First-principles data

Ca₂Mg₂SiGe in Pmc2₁; HSE06 (remark: doubtful: the gap is so narrow that the bands may be inverted); electron effective mass m*: 0.45 m_0
InGa₂PAs₂ in Cm; LMBJ; electron effective mass m*: 0.10 m_0
Mg₆CdZnS₈ in P4/mmm; TASK; electron effective mass m*: 0.22 m_0
MgCdZn₂S₄ in Amm2; PBEsol; electron effective mass m*: 0.19 m_0
MgCdZn₄S₆ in Pmm2; r2SCAN; electron effective mass m*: 0.21 m_0
Li2Cd2PAs in R3m; r2SCAN; electron effective mass m*: 0.07 m_0
CsIn₄I₅ in I4/m; PBEsol; electron effective mass m*: 0.43 m_0
Cs₃AuBr₂ in I4/mmm; r2SCAN; electron effective mass m*: 0.51 m_0
KAlSe2 in I4/mcm; PBEsol; electron effective mass m*: 0.21 m_0
CsSrIrH₆ in F4̄3m; LDA; electron effective mass m*: 0.92 m_0
VIrPb in F4̄3m; PBEsol; electron effective mass m*: 0.39 m_0
ScAuO2 in P63/mmc, +1% biaxial strain in the (0001) plane, other dimensions held; AM05; electron effective mass m*: 0.59 m_0
Sr₄SeSBr₄ in C2/m; r²SCAN+rVV10 (remark: doubtful); electron effective mass m*: 0.74 m_0
CsKFeGeTe₄ in I222; r2SCAN (remark: doubtful); electron effective mass m*: 0.51 m_0
ScZn₂SbO₆ in R3; MVS; electron effective mass m*: 0.34 m_0
SrGe₂Br₃Cl₃ in Cm; HSE06 (remark: doubtful); electron effective mass m*: 0.72 m_0
RbBa2O6At in R-3; EV93; electron effective mass m*: 0.89 m_0
Ga5As4P in Imm2; r2SCAN; electron effective mass m*: 0.07 m_0
rubidium cadmium chloride (RbCdCl₃) in P6₃/mmc; r²SCAN-L; electron effective mass m*: 0.44 m_0
Ba₂AuP in R3m; r2SCAN; electron effective mass m*: 0.44 m_0
Al5PAs2Sb2 in Imm2; HSE06 (remark: doubtful); electron effective mass m*: 0.34 m_0
RbCsAg₃AuAs₂ in Cm; r²SCAN+SOC; electron effective mass m*: 0.38 m_0
Mg₄InGaNb₂N₈ in Pm; r2SCAN; electron effective mass m*: 1.33 m_0
Ca2ZnO2Br2 in C2/m; r2SCAN; electron effective mass m*: 0.38 m_0
Cs₂Rb₂BeAsP in R3m; HSE06; electron effective mass m*: 0.29 m_0
cubic perovskite CsHgF3 in Pm-3m; PBEsol; electron effective mass m*: 0.32 m_0
NaHgI₃ in C2/m; r2SCAN; electron effective mass m*: 0.35 m_0
Sr₄TeSe₃ in P4/mmm; MS-PBEl; electron effective mass m*: 0.38 m_0
Hg₂Zn₃S₂Se₃ in R3m; r2SCAN; electron effective mass m*: 0.07 m_0
Sc₂SbAsO₆ in R3m; HSE06; electron effective mass m*: 0.72 m_0
Be₃MgSeTe₃ in R3m; r²SCAN+rVV10; electron effective mass m*: 0.39 m_0
SnSc2Se4 in R-3m; r²SCAN+rVV10; electron effective mass m*: 1.00 m_0